LuBi17Sc6O36 (P1) by r²SCANh → volume 15.8 Å³/atom
Y2Pd5Zn5 (Pmmm), (112) surface by r²SCAN → surface energy 1.39 J/m2
LiCrGeO$_{4}$ (Imma, no. 74) by r²SCAN+U+rVV10 → volume 9.8 Å³/atom
Tl2PbMo2O8 (R-3m) by r²SCAN+rVV10 → volume 17.1 Å³/atom